First-principles data

Li4Rh2TlIn (P-4m2, no. 115) was studied in r2SCAN, where its nearest-neighbour Li–Rh distance equals 2.70 Å, its nearest-neighbour Rh–In distance equals 2.70 Å, its NN Li–Li separation equals 2.73 Å and its nearest-neighbour Li–Tl distance equals 2.73 Å. BiCuGe2O6 (C2/c, no. 15) was studied in r2SCAN, where its electron effective mass along a direction 13° from [001] equals 0.59 mₑ, its electron effective mass along the b axis equals 0.71 mₑ and its CB effective mass m_e* at 13° from the a* direction equals 1.8 mₑ. Within r2SCAN, PdPtGa (Pnma, no. 62) is found to have an average Bader volume of Pd of 15.4 Å^3, an average Bader volume of Pt of 18.1 Å^3 and an average Bader volume of Ga of 10.7 Å^3. half-Heusler LiAlSn was studied in r2SCAN, where its calculated SOC-corrected minimum direct gap equals 1.39 eV.